Calculated properties

Ti8Ge4AlSnPb2 [C2/m]; PBEsol (remark: doubtful: the cell and its end members may not have kept one structure); ΔH_mix relative to Ti4Ge2SnPb (P2/m) and Ti4Ge2AlPb (P2/m): -0.830 meV/atom